Relaxed structures from a DFT study of these cases:
- MoCl5 adsorbed on Si(110), with one H on each top Si atom
- the reaction MoCl5 → MoCl5* (in which the surface's Si-Si bond parts) on Si(110), with one H on each top Si atom
- the reaction Si-H* + MoCl5 → Si-Cl* + MoHCl4 on Si(110), with one H on each top Si atom
- the reaction Si-H* + MoCl5 → Si-MoCl4* + HCl on Si(110), with one H on each top Si atom
- the reaction MoCl5 → MoCl4* + Cl* (opening one of the surface's Si-Si bonds) on Si(110), with one H on each top Si atom

They can include metastable forms and reference structures, such as a clean host or a free molecule. Learned potentials proposed many of the starting structures, and made any amorphous part.

A slab (Cl5H24MoSi60, net moment 1 μB), relaxed in r2SCAN+rVV10 with the first 24 atoms held:
90
Lattice="11.531 0 0 0 10.8715 0 0 0 30" pbc="T T F"
H 0 0.874 6
H 3.844 0.874 6
H 7.687 0.874 6
H 1.922 3.203 6
H 5.766 3.203 6
H 9.609 3.203 6
H 0 6.31 6
H 3.844 6.31 6
H 7.687 6.31 6
H 1.922 8.639 6
H 5.766 8.639 6
H 9.609 8.639 6
Si 0 0 7.214
Si 3.844 0 7.214
Si 7.687 0 7.214
Si 1.922 4.077 7.214
Si 5.766 4.077 7.214
Si 9.609 4.077 7.214
Si 0 5.436 7.214
Si 3.844 5.436 7.214
Si 7.687 5.436 7.214
Si 1.922 9.513 7.214
Si 5.766 9.513 7.214
Si 9.609 9.513 7.214
Si -0.001 1.357 9.13
Si 3.844 1.356 9.13
Si 7.69 1.357 9.13
Si 1.921 2.718 9.126
Si 5.766 2.718 9.127
Si 9.609 2.72 9.129
Si 0 6.794 9.131
Si 3.844 6.796 9.127
Si 7.689 6.794 9.131
Si 1.92 8.155 9.129
Si 5.767 8.155 9.129
Si 9.609 8.156 9.132
Si 1.922 4.079 11.041
Si 5.767 4.079 11.041
Si 9.61 4.077 11.048
Si 3.843 5.441 11.046
Si 3.843 10.867 11.049
Si 7.691 0.001 11.051
Si 11.526 0.001 11.051
Si 7.688 5.441 11.054
Si 11.529 5.44 11.054
Si 1.918 9.51 11.051
Si 5.771 9.51 11.051
Si 9.61 9.503 11.06
Si 0 1.359 12.971
Si 3.845 1.356 12.964
Si 7.689 1.359 12.971
Si 1.923 2.719 12.954
Si 5.763 2.719 12.954
Si 9.609 2.724 12.97
Si 0 6.782 12.988
Si 3.845 6.805 12.962
Si 7.689 6.782 12.988
Si 1.915 8.156 12.974
Si 5.771 8.156 12.974
Si 9.609 8.153 12.993
Si 0.002 0.005 14.891
Si 7.686 0.004 14.891
Si 1.94 4.076 14.865
Si 5.748 4.076 14.865
Si 9.61 4.085 14.889
Si 0.012 5.413 14.909
Si 3.844 5.437 14.863
Si 7.675 5.413 14.909
Si 1.92 9.527 14.884
Si 5.768 9.527 14.884
Si 9.61 9.532 14.902
Si 3.844 10.867 14.88
H 2.004 3.171 16.048
H 5.684 3.172 16.048
H 0.017 0.892 16.092
H 3.845 0.871 16.091
H 7.673 0.892 16.092
H 9.608 3.16 16.067
H 0.028 6.301 16.108
H 3.845 6.301 16.082
H 7.66 6.301 16.108
H 1.922 8.651 16.095
H 5.764 8.651 16.094
H 9.609 8.658 16.114
Cl 0.22 3.272 18.219
Cl 7.467 3.262 18.221
Cl 9.604 5.535 18.535
Cl 9.614 0.997 18.566
Mo 9.61 3.269 18.99
Cl 9.611 3.285 21.184

A slab (Cl5H24MoSi60, net moment 1 μB), relaxed in r2SCAN+rVV10 with the first 24 atoms held:
90
Lattice="11.531 0 0 0 10.8715 0 0 0 30" pbc="T T F"
H 0 0.874 6
H 3.844 0.874 6
H 7.687 0.874 6
H 1.922 3.203 6
H 5.766 3.203 6
H 9.609 3.203 6
H 0 6.31 6
H 3.844 6.31 6
H 7.687 6.31 6
H 1.922 8.639 6
H 5.766 8.639 6
H 9.609 8.639 6
Si 0 0 7.214
Si 3.844 0 7.214
Si 7.687 0 7.214
Si 1.922 4.077 7.214
Si 5.766 4.077 7.214
Si 9.609 4.077 7.214
Si 0 5.436 7.214
Si 3.844 5.436 7.214
Si 7.687 5.436 7.214
Si 1.922 9.513 7.214
Si 5.766 9.513 7.214
Si 9.609 9.513 7.214
Si 0.001 1.358 9.131
Si 3.846 1.358 9.129
Si 7.688 1.358 9.129
Si 1.921 2.718 9.129
Si 5.765 2.719 9.129
Si 9.607 2.719 9.13
Si 0.001 6.794 9.126
Si 3.845 6.793 9.13
Si 7.689 6.793 9.131
Si 1.921 8.155 9.127
Si 5.765 8.156 9.131
Si 9.607 8.156 9.128
Si 3.842 5.435 11.049
Si 11.529 5.435 11.042
Si 1.924 9.514 11.043
Si 9.611 9.513 11.047
Si 3.842 0.006 11.052
Si 7.685 0.005 11.052
Si 11.53 0.005 11.055
Si 1.922 4.072 11.05
Si 5.768 4.074 11.05
Si 9.612 4.071 11.054
Si 7.687 5.435 11.052
Si 5.767 9.513 11.052
Si 0.004 1.348 12.989
Si 3.843 1.362 12.976
Si 7.689 1.36 12.974
Si 1.917 2.726 12.98
Si 5.764 2.723 12.975
Si 9.612 2.718 12.982
Si 0.002 6.792 12.956
Si 3.845 6.791 12.967
Si 7.689 6.792 12.972
Si 1.922 8.154 12.956
Si 5.763 8.155 12.972
Si 9.607 8.154 12.962
Si 1.919 4.1 14.892
Si 5.764 4.092 14.885
Si 9.612 4.092 14.891
Si 3.844 5.44 14.89
Si 7.687 5.433 14.89
Si 11.525 5.443 14.876
Si 1.934 9.503 14.876
Si 5.764 9.52 14.886
Si 9.603 9.506 14.881
Si 0.003 10.838 14.901
Si 3.841 10.862 14.883
Si 7.688 10.859 14.881
H 0.006 0.845 16.11
H 3.834 0.862 16.096
H 7.694 0.862 16.093
H 1.914 3.2 16.084
H 5.762 3.213 16.094
H 9.619 3.219 16.103
H 3.859 6.33 16.088
H 7.689 6.312 16.097
H 11.502 6.362 16.051
H 1.974 8.596 16.058
H 5.76 8.645 16.097
H 9.569 8.61 16.074
Cl 1.782 5.364 18.325
Cl 0.048 9.023 18.293
Cl 3.011 8.189 19.045
Cl 10.367 6.22 19.119
Mo 0.926 7.207 19.316
Cl 0.951 7.236 21.522

A slab (Cl5H24MoSi60, net moment 1 μB), relaxed in r2SCAN+rVV10 with the first 24 atoms held:
90
Lattice="11.531 0 0 0 10.8715 0 0 0 30" pbc="T T F"
H 0 0.874 6
H 3.844 0.874 6
H 7.687 0.874 6
H 1.922 3.203 6
H 5.766 3.203 6
H 9.609 3.203 6
H 0 6.31 6
H 3.844 6.31 6
H 7.687 6.31 6
H 1.922 8.639 6
H 5.766 8.639 6
H 9.609 8.639 6
Si 0 0 7.214
Si 3.844 0 7.214
Si 7.687 0 7.214
Si 1.922 4.077 7.214
Si 5.766 4.077 7.214
Si 9.609 4.077 7.214
Si 0 5.436 7.214
Si 3.844 5.436 7.214
Si 7.687 5.436 7.214
Si 1.922 9.513 7.214
Si 5.766 9.513 7.214
Si 9.609 9.513 7.214
Si 0 1.358 9.131
Si 3.844 1.358 9.129
Si 7.687 1.358 9.13
Si 1.923 2.715 9.125
Si 5.765 2.718 9.13
Si 9.609 2.715 9.129
Si 0 6.803 9.12
Si 3.845 6.797 9.129
Si 7.686 6.797 9.125
Si 1.923 8.157 9.134
Si 5.766 8.158 9.131
Si 9.607 8.156 9.132
Si 1.925 4.077 11.04
Si 9.605 4.075 11.048
Si -0.001 5.421 11.026
Si 3.844 5.438 11.048
Si 7.686 5.435 11.038
Si 9.609 9.518 11.05
Si 3.846 0.006 11.055
Si 7.687 0.011 11.058
Si 11.529 0.004 11.057
Si 5.764 4.077 11.051
Si 1.921 9.517 11.055
Si 5.767 9.518 11.052
Si 11.528 6.834 12.876
Si 3.844 1.367 12.976
Si 7.693 1.375 12.98
Si 11.526 1.358 12.983
Si 1.913 2.721 12.956
Si 5.766 2.731 12.981
Si 9.62 2.74 12.982
Si 3.842 6.797 12.968
Si 7.688 6.792 12.951
Si 1.923 8.155 12.985
Si 5.766 8.153 12.966
Si 9.602 8.156 12.978
Si 2.011 3.988 14.929
Si 5.771 4.11 14.888
Si 3.844 5.449 14.888
Si 7.688 5.465 14.88
Si 1.919 9.523 14.897
Si 5.766 9.518 14.876
Si 9.602 9.522 14.89
Si 3.845 10.861 14.882
Si 7.682 10.866 14.883
Si 11.526 10.863 14.899
Si 9.524 4.004 14.975
Si 0.017 4.984 15.682
H 0.016 6.467 15.739
H 2.281 2.984 16.004
H 9.248 2.992 16.038
H 7.664 6.387 16.05
H 3.859 0.851 16.101
H 7.673 0.852 16.104
H 11.524 0.876 16.105
H 5.776 3.241 16.104
H 3.827 6.319 16.102
H 1.927 8.643 16.104
H 5.767 8.645 16.089
H 9.585 8.639 16.093
Cl 0.19 4.47 17.773
Cl 11.334 7.767 18.344
Cl 8.518 5.061 18.522
Mo 10.316 6.075 19.446
Cl 9.153 7.38 20.887
Cl 11.505 4.937 20.973

A slab (Cl5H24MoSi60, net moment 1 μB), relaxed in r2SCAN+rVV10 with the first 24 atoms held:
90
Lattice="11.531 0 0 0 10.8715 0 0 0 30" pbc="T T F"
H 0 0.874 6
H 3.844 0.874 6
H 7.687 0.874 6
H 1.922 3.203 6
H 5.766 3.203 6
H 9.609 3.203 6
H 0 6.31 6
H 3.844 6.31 6
H 7.687 6.31 6
H 1.922 8.639 6
H 5.766 8.639 6
H 9.609 8.639 6
Si 0 0 7.214
Si 3.844 0 7.214
Si 7.687 0 7.214
Si 1.922 4.077 7.214
Si 5.766 4.077 7.214
Si 9.609 4.077 7.214
Si 0 5.436 7.214
Si 3.844 5.436 7.214
Si 7.687 5.436 7.214
Si 1.922 9.513 7.214
Si 5.766 9.513 7.214
Si 9.609 9.513 7.214
Si 0.001 1.357 9.129
Si 3.845 1.357 9.131
Si 7.689 1.357 9.129
Si 1.92 2.719 9.129
Si 5.765 2.72 9.129
Si 9.608 2.718 9.125
Si 0.001 6.794 9.131
Si 3.845 6.794 9.128
Si 7.689 6.794 9.131
Si 1.921 8.155 9.129
Si 5.765 8.155 9.129
Si 9.608 8.155 9.132
Si 1.923 4.078 11.048
Si 5.768 4.079 11.048
Si 9.611 4.078 11.039
Si 3.842 5.44 11.049
Si 7.687 10.87 11.047
Si 11.529 10.87 11.048
Si 7.687 5.442 11.055
Si 11.528 5.442 11.055
Si 1.922 9.508 11.051
Si 5.769 9.508 11.051
Si 9.611 9.505 11.058
Si 3.843 10.87 11.051
Si 9.608 2.717 12.949
Si 0.002 1.355 12.965
Si 3.845 1.357 12.969
Si 7.689 1.355 12.965
Si 1.921 2.719 12.964
Si 5.765 2.719 12.964
Si 3.845 6.798 12.97
Si 7.692 6.789 12.987
Si 11.529 6.789 12.987
Si 1.917 8.155 12.976
Si 5.768 8.155 12.976
Si 9.608 8.163 12.994
Si 0.003 0.009 14.89
Si 7.684 0.008 14.889
Si 1.93 4.078 14.879
Si 5.76 4.078 14.879
Si 9.61 4.065 14.865
Si 3.844 5.429 14.877
Si 7.689 5.41 14.898
Si 11.529 5.411 14.897
Si 1.919 9.527 14.884
Si 5.77 9.527 14.884
Si 9.61 9.54 14.907
Si 3.844 10.865 14.883
H 9.61 3.139 16.032
H 0.031 0.903 16.084
H 3.845 0.871 16.092
H 7.66 0.904 16.083
H 1.959 3.188 16.077
H 5.727 3.188 16.077
H 3.845 6.301 16.09
H 7.699 6.281 16.111
H 11.523 6.281 16.111
H 1.918 8.652 16.095
H 5.768 8.652 16.095
H 9.609 8.66 16.113
Cl 0.039 3.087 18.332
Cl 7.648 3.084 18.328
Cl 9.615 0.563 18.408
Mo 9.608 2.691 19.367
Cl 9.61 4.89 20.083
Cl 9.596 1.878 21.429

A slab (Cl5H24MoSi60, net moment 1 μB), relaxed in r2SCAN+rVV10 with the first 24 atoms held:
90
Lattice="11.531 0 0 0 10.8715 0 0 0 30" pbc="T T F"
H 0 0.874 6
H 3.844 0.874 6
H 7.687 0.874 6
H 1.922 3.203 6
H 5.766 3.203 6
H 9.609 3.203 6
H 0 6.31 6
H 3.844 6.31 6
H 7.687 6.31 6
H 1.922 8.639 6
H 5.766 8.639 6
H 9.609 8.639 6
Si 0 0 7.214
Si 3.844 0 7.214
Si 7.687 0 7.214
Si 1.922 4.077 7.214
Si 5.766 4.077 7.214
Si 9.609 4.077 7.214
Si 0 5.436 7.214
Si 3.844 5.436 7.214
Si 7.687 5.436 7.214
Si 1.922 9.513 7.214
Si 5.766 9.513 7.214
Si 9.609 9.513 7.214
Si 3.838 1.396 9.087
Si 7.688 1.35 9.148
Si 11.512 1.374 9.132
Si 1.909 2.722 9.124
Si 5.783 2.726 9.131
Si 0.006 6.772 9.141
Si 3.851 6.785 9.124
Si 7.697 6.785 9.146
Si 1.923 8.141 9.117
Si 5.778 8.135 9.107
Si 9.617 8.148 9.135
Si 9.582 2.743 9.152
Si 0.004 0.006 11.043
Si 3.845 0.016 10.957
Si 3.865 5.399 11.024
Si 1.922 9.517 11.014
Si 5.745 9.524 10.983
Si 1.957 4.028 11.076
Si 5.799 4.065 11.068
Si 9.577 4.095 11.1
Si 0.008 5.385 11.055
Si 7.653 5.527 11.146
Si 9.615 9.515 11.05
Si 7.687 10.86 11.083
Si 3.795 6.778 12.905
Si 11.474 6.763 12.943
Si 1.863 8.092 12.881
Si 3.972 1.242 12.954
Si 0.066 1.343 12.979
Si 7.732 1.313 13.049
Si 2.018 2.635 13.001
Si 5.823 2.693 12.992
Si 9.647 2.703 13.014
Si 9.595 8.187 12.986
Si 5.527 8.368 13.002
Si 7.559 6.989 13.086
Si 4.327 10.152 14.284
Si 3.834 5.445 14.834
Si 2.149 9.392 14.796
Si 1.946 4.062 14.869
Si 5.758 4.116 14.86
Si 9.597 4.143 14.88
Si 0.024 5.421 14.861
Si 7.66 5.489 14.901
Si 9.877 9.519 14.895
Si 0.288 10.836 14.87
Si 8.13 0.211 15.124
H 5.054 10.5 15.595
H 6.478 8.477 15.857
H 8.646 1.288 16.012
H 3.837 6.327 16.036
H 2.12 8.513 15.999
H 0.282 0.821 16.092
H 1.959 3.232 16.111
H 5.729 3.269 16.083
H 9.57 3.343 16.14
H 0.069 6.299 16.069
H 9.856 8.608 16.079
H 7.665 6.255 16.184
Si 6.688 9.808 16.475
Cl 4.442 8.353 17.9
Cl 6.21 1.576 17.993
Cl 7.806 9.375 18.253
Cl 3.173 0.429 18.364
Mo 5.265 10.417 18.502
Cl 5.747 10.159 20.671

A slab (Cl5H24MoSi60, net moment 1 μB), relaxed in r2SCAN+rVV10 with the first 24 atoms held:
90
Lattice="11.531 0 0 0 10.8715 0 0 0 30" pbc="T T F"
H 0 0.874 6
H 3.844 0.874 6
H 7.687 0.874 6
H 1.922 3.203 6
H 5.766 3.203 6
H 9.609 3.203 6
H 0 6.31 6
H 3.844 6.31 6
H 7.687 6.31 6
H 1.922 8.639 6
H 5.766 8.639 6
H 9.609 8.639 6
Si 0 0 7.214
Si 3.844 0 7.214
Si 7.687 0 7.214
Si 1.922 4.077 7.214
Si 5.766 4.077 7.214
Si 9.609 4.077 7.214
Si 0 5.436 7.214
Si 3.844 5.436 7.214
Si 7.687 5.436 7.214
Si 1.922 9.513 7.214
Si 5.766 9.513 7.214
Si 9.609 9.513 7.214
Si 0.001 1.357 9.13
Si 3.846 1.357 9.131
Si 7.688 1.356 9.131
Si 1.921 2.719 9.128
Si 5.764 2.718 9.126
Si 9.608 2.718 9.128
Si 0.001 6.795 9.129
Si 3.845 6.795 9.129
Si 7.689 6.795 9.129
Si 1.921 8.156 9.13
Si 5.764 8.156 9.131
Si 9.608 8.156 9.13
Si 1.924 4.077 11.046
Si 5.767 4.078 11.041
Si 9.611 4.077 11.045
Si 11.529 5.441 11.05
Si 3.844 0.002 11.053
Si 7.684 0.001 11.053
Si 11.529 -0.001 11.051
Si 3.842 5.44 11.051
Si 7.685 5.44 11.05
Si 1.926 9.51 11.052
Si 5.767 9.506 11.057
Si 9.609 9.51 11.052
Si 0.001 1.358 12.97
Si 3.847 1.36 12.974
Si 7.687 1.36 12.974
Si 1.921 2.721 12.964
Si 5.764 2.725 12.959
Si 9.608 2.721 12.964
Si 0.002 6.8 12.97
Si 3.846 6.785 12.981
Si 7.688 6.784 12.98
Si 1.925 8.156 12.975
Si 5.764 8.152 12.983
Si 9.603 8.156 12.975
Si 3.846 0.001 14.893
Si 7.684 0.001 14.893
Si 1.915 4.081 14.878
Si 5.766 4.081 14.875
Si 9.617 4.082 14.877
Si 0 5.432 14.877
Si 3.84 5.421 14.901
Si 7.69 5.421 14.901
Si 1.926 9.526 14.886
Si 5.766 9.523 14.896
Si 9.606 9.526 14.886
Si -0.001 10.865 14.883
H 5.763 3.15 16.041
H 0.001 0.87 16.093
H 3.847 0.881 16.101
H 7.688 0.881 16.101
H 1.877 3.182 16.068
H 9.654 3.181 16.066
H 0.001 6.304 16.09
H 3.842 6.311 16.098
H 7.691 6.313 16.096
H 5.765 8.646 16.106
H 9.606 8.65 16.096
H 1.923 8.65 16.096
Cl 3.724 3.771 18.27
Cl 7.817 3.79 18.254
Cl 5.762 6.153 18.663
Cl 5.786 1.586 19.239
Mo 5.774 3.901 19.224
Cl 5.791 4.181 21.41

A slab (ClH23Si60), relaxed in r2SCAN+rVV10 with the first 24 atoms held:
84
Lattice="11.531 0 0 0 10.8715 0 0 0 30" pbc="T T F"
H 0 0.874 6
H 3.844 0.874 6
H 7.687 0.874 6
H 1.922 3.203 6
H 5.766 3.203 6
H 9.609 3.203 6
H 0 6.31 6
H 3.844 6.31 6
H 7.687 6.31 6
H 1.922 8.639 6
H 5.766 8.639 6
H 9.609 8.639 6
Si 0 0 7.214
Si 3.844 0 7.214
Si 7.687 0 7.214
Si 1.922 4.077 7.214
Si 5.766 4.077 7.214
Si 9.609 4.077 7.214
Si 0 5.436 7.214
Si 3.844 5.436 7.214
Si 7.687 5.436 7.214
Si 1.922 9.513 7.214
Si 5.766 9.513 7.214
Si 9.609 9.513 7.214
Si -0.001 1.36 9.127
Si 3.844 1.359 9.128
Si 7.688 1.359 9.128
Si 1.922 2.719 9.128
Si 5.766 2.718 9.128
Si 9.609 2.719 9.13
Si 0 6.794 9.13
Si 3.844 6.797 9.127
Si 7.687 6.794 9.13
Si 1.92 8.153 9.128
Si 5.767 8.153 9.128
Si 9.609 8.153 9.13
Si 1.923 4.082 11.043
Si 5.764 4.082 11.043
Si 9.609 4.082 11.048
Si 3.843 5.442 11.047
Si 1.92 9.508 11.048
Si 5.767 9.508 11.048
Si 0 10.869 11.044
Si 3.844 10.863 11.042
Si 7.688 10.869 11.045
Si 0 5.44 11.054
Si 7.687 5.44 11.054
Si 9.609 9.51 11.051
Si 3.844 1.347 12.958
Si 0.001 1.37 12.952
Si 7.687 1.37 12.951
Si 1.931 2.713 12.953
Si 5.757 2.713 12.953
Si 9.609 2.728 12.969
Si 0.004 6.79 12.985
Si 3.844 6.794 12.972
Si 7.683 6.79 12.985
Si 9.609 8.147 12.977
Si 1.921 8.154 12.973
Si 5.766 8.155 12.973
Si 9.609 9.573 14.849
Si 0.014 0.016 14.868
Si 7.673 0.017 14.868
Si 1.929 4.064 14.867
Si 5.759 4.064 14.867
Si 9.609 4.084 14.891
Si 0.014 5.409 14.889
Si 3.844 5.415 14.875
Si 7.673 5.409 14.889
Si 1.921 9.523 14.882
Si 5.767 9.523 14.883
Si 3.844 10.864 14.88
H 3.844 0.875 16.086
H 7.695 0.882 16.086
H 11.524 0.882 16.086
H 1.937 3.185 16.076
H 5.751 3.185 16.077
H 9.608 3.197 16.094
H 0.06 6.261 16.111
H 3.845 6.281 16.093
H 7.627 6.261 16.112
H 1.911 8.655 16.098
H 5.778 8.654 16.099
Cl 9.608 8.447 16.611

A slab (Cl4H23MoSi60, net moment 1 μB), relaxed in r2SCAN+rVV10 with the first 24 atoms held:
88
Lattice="11.531 0 0 0 10.8715 0 0 0 30" pbc="T T F"
H 0 0.874 6
H 3.844 0.874 6
H 7.687 0.874 6
H 1.922 3.203 6
H 5.766 3.203 6
H 9.609 3.203 6
H 0 6.31 6
H 3.844 6.31 6
H 7.687 6.31 6
H 1.922 8.639 6
H 5.766 8.639 6
H 9.609 8.639 6
Si 0 0 7.214
Si 3.844 0 7.214
Si 7.687 0 7.214
Si 1.922 4.077 7.214
Si 5.766 4.077 7.214
Si 9.609 4.077 7.214
Si 0 5.436 7.214
Si 3.844 5.436 7.214
Si 7.687 5.436 7.214
Si 1.922 9.513 7.214
Si 5.766 9.513 7.214
Si 9.609 9.513 7.214
Si 3.844 1.357 9.126
Si 7.696 1.362 9.129
Si 11.522 1.362 9.13
Si 1.919 2.711 9.117
Si 5.768 2.711 9.117
Si 3.844 6.805 9.119
Si 7.694 6.791 9.131
Si 11.525 6.791 9.131
Si 1.913 8.156 9.13
Si 5.775 8.156 9.13
Si 9.609 8.156 9.131
Si 9.609 2.729 9.157
Si 1.921 4.073 11.023
Si 5.766 4.073 11.022
Si 3.843 5.434 11.02
Si 1.901 9.529 11.04
Si 5.786 9.529 11.04
Si 3.844 10.86 11.039
Si 7.706 0.021 11.06
Si 11.512 0.021 11.06
Si 9.609 4.067 11.118
Si 7.689 5.426 11.051
Si 11.529 5.427 11.051
Si 9.609 9.508 11.056
Si 1.932 2.709 12.928
Si 5.756 2.71 12.928
Si 3.844 6.846 12.891
Si 1.91 8.167 12.95
Si 5.777 8.167 12.949
Si 3.844 1.343 12.951
Si 7.69 1.367 13.001
Si 11.528 1.366 13.002
Si 0.003 6.776 12.969
Si 7.684 6.776 12.969
Si 9.609 8.13 12.97
Si 9.609 2.742 13.113
Si 1.994 4.095 14.804
Si 5.694 4.095 14.803
Si 3.844 5.508 14.779
Si 0.052 5.413 14.905
Si 7.636 5.413 14.905
Si 1.931 9.506 14.876
Si 5.756 9.505 14.876
Si 9.609 9.495 14.875
Si 0.004 10.833 14.886
Si 7.683 10.832 14.885
Si 3.844 10.86 14.872
Si 9.609 4.116 15.09
H 2.223 3.202 15.97
H 5.466 3.203 15.97
H 3.844 6.343 16.018
H 7.694 0.816 16.107
H 11.524 0.816 16.108
H 3.843 0.86 16.086
H 0.165 6.334 16.074
H 7.523 6.334 16.075
H 1.945 8.621 16.08
H 5.743 8.621 16.08
H 9.609 8.615 16.085
Cl 0.158 3.202 17.535
Cl 7.528 3.195 17.535
Mo 9.607 4.052 17.789
Cl 9.609 6.202 18.308
Cl 9.608 2.963 19.813

A slab (Cl4H23MoSi60, net moment 1 μB), relaxed in r2SCAN+rVV10 with the first 24 atoms held:
88
Lattice="11.531 0 0 0 10.8715 0 0 0 30" pbc="T T F"
H 0 0.874 6
H 3.844 0.874 6
H 7.687 0.874 6
H 1.922 3.203 6
H 5.766 3.203 6
H 9.609 3.203 6
H 0 6.31 6
H 3.844 6.31 6
H 7.687 6.31 6
H 1.922 8.639 6
H 5.766 8.639 6
H 9.609 8.639 6
Si 0 0 7.214
Si 3.844 0 7.214
Si 7.687 0 7.214
Si 1.922 4.077 7.214
Si 5.766 4.077 7.214
Si 9.609 4.077 7.214
Si 0 5.436 7.214
Si 3.844 5.436 7.214
Si 7.687 5.436 7.214
Si 1.922 9.513 7.214
Si 5.766 9.513 7.214
Si 9.609 9.513 7.214
Si 3.844 1.363 9.123
Si 7.693 1.36 9.129
Si 11.526 1.36 9.129
Si 1.917 2.713 9.121
Si 5.77 2.713 9.121
Si 3.844 6.801 9.125
Si 7.694 6.792 9.126
Si 11.524 6.792 9.126
Si 1.915 8.155 9.128
Si 5.772 8.155 9.128
Si 9.609 8.158 9.133
Si 9.609 2.723 9.156
Si 3.844 0.002 11.038
Si 1.916 4.07 11.036
Si 5.771 4.07 11.036
Si 3.843 5.414 11.021
Si 7.696 5.426 11.041
Si 11.522 5.427 11.041
Si 1.915 9.527 11.038
Si 5.773 9.527 11.038
Si 7.699 0.02 11.059
Si 11.519 0.02 11.059
Si 9.609 4.059 11.118
Si 9.609 9.521 11.054
Si 3.844 6.769 12.926
Si 7.692 6.814 12.927
Si 11.527 6.814 12.927
Si 1.939 8.136 12.927
Si 5.748 8.136 12.928
Si 3.844 1.35 12.962
Si 0 1.363 13.001
Si 7.687 1.363 13.001
Si 1.925 2.712 12.953
Si 5.762 2.712 12.952
Si 9.609 8.186 12.99
Si 9.609 2.742 13.122
Si 1.947 9.465 14.843
Si 5.74 9.465 14.843
Si 1.931 4.081 14.85
Si 5.756 4.081 14.85
Si 3.844 5.433 14.852
Si 0.07 5.508 14.872
Si 7.617 5.508 14.873
Si 9.609 9.551 14.924
Si 0.056 10.827 14.878
Si 3.843 10.835 14.859
Si 7.631 10.827 14.877
Si 9.609 4.235 15.027
H 0.204 6.437 16.026
H 7.484 6.436 16.028
H 0.24 0.814 16.079
H 3.843 0.819 16.084
H 7.447 0.814 16.077
H 1.939 3.212 16.063
H 5.748 3.212 16.063
H 3.844 6.311 16.061
H 1.958 8.594 16.056
H 5.729 8.594 16.057
H 9.608 8.649 16.115
Cl 9.607 1.636 17.281
Mo 9.606 3.921 17.534
Cl 9.608 6.215 17.884
Cl 0.162 3.814 18.37
Cl 7.52 3.813 18.369

A slab (Cl5H24MoSi60, net moment 1 μB), relaxed in r2SCAN+rVV10 with the first 24 atoms held:
90
Lattice="11.531 0 0 0 10.8715 0 0 0 30" pbc="T T F"
H 0 0.874 6
H 3.844 0.874 6
H 7.687 0.874 6
H 1.922 3.203 6
H 5.766 3.203 6
H 9.609 3.203 6
H 0 6.31 6
H 3.844 6.31 6
H 7.687 6.31 6
H 1.922 8.639 6
H 5.766 8.639 6
H 9.609 8.639 6
Si 0 0 7.214
Si 3.844 0 7.214
Si 7.687 0 7.214
Si 1.922 4.077 7.214
Si 5.766 4.077 7.214
Si 9.609 4.077 7.214
Si 0 5.436 7.214
Si 3.844 5.436 7.214
Si 7.687 5.436 7.214
Si 1.922 9.513 7.214
Si 5.766 9.513 7.214
Si 9.609 9.513 7.214
Si 0 1.371 9.122
Si 3.838 1.364 9.121
Si 7.694 1.364 9.121
Si 1.922 2.727 9.129
Si 9.609 2.727 9.129
Si 0 6.782 9.127
Si 3.845 6.793 9.134
Si 7.686 6.793 9.134
Si 1.911 8.144 9.123
Si 5.766 8.149 9.121
Si 9.62 8.144 9.123
Si 5.766 2.719 9.153
Si 1.924 4.086 11.049
Si 9.607 4.086 11.048
Si 1.884 9.505 11.034
Si 5.765 9.517 11.025
Si 9.646 9.505 11.034
Si 3.815 10.83 10.996
Si 7.716 10.83 10.996
Si 0 0.044 11.055
Si 5.765 4.104 11.09
Si 0 5.44 11.058
Si 3.835 5.45 11.069
Si 7.696 5.45 11.069
Si 5.765 2.493 12.822
Si 3.78 1.274 12.92
Si 7.751 1.274 12.92
Si 0 1.43 12.977
Si 1.953 2.763 12.984
Si 9.578 2.763 12.984
Si 0 6.778 12.992
Si 3.844 6.839 12.962
Si 7.687 6.839 12.962
Si 1.901 8.169 12.966
Si 5.765 8.189 12.952
Si 9.629 8.169 12.965
Si 0 0.051 14.865
Cl 5.764 3.045 14.93
Si 1.99 4.115 14.922
Si 9.541 4.115 14.922
Si 0 5.394 14.906
Si 1.888 9.543 14.875
Si 5.765 9.529 14.882
Si 9.643 9.543 14.875
Si 3.828 10.848 14.883
Si 7.703 10.848 14.883
Si 3.685 5.77 15.047
Si 7.846 5.77 15.046
H 3.137 6.849 15.916
H 8.394 6.849 15.915
Si 5.766 5.252 16.03
H 0 0.906 16.09
H 3.811 0.893 16.06
H 7.719 0.893 16.06
H 2.005 3.208 16.103
H 9.524 3.209 16.104
H 0 6.287 16.103
H 5.765 8.627 16.076
H 1.822 8.702 16.103
H 9.708 8.702 16.104
H 5.767 6.346 17.338
Cl 3.435 4.868 18.327
Cl 8.098 4.875 18.331
Cl 5.768 2.598 18.423
Mo 5.767 4.896 18.408
Cl 5.765 6.644 19.89
